First-principles data

* regular C-C bond with added F in interface model 4 of SiO$_2$ on the polar faces of 4H-SiC, interface 1 (SiO$_2$ on the silicon face, (0001), of 4H-SiC), 1.1 Å into the 4H-SiC: HISS (remark: one site in one model; a metastable level in HSE06; the passivant doesn't stay bonded at the defect; the defect moves or rebonds away from this site; its depth differs with its charge; the same calculation in HSE06 missed its lab check) transition level above valence band of 4H-SiC (0/-1) 1.35 eV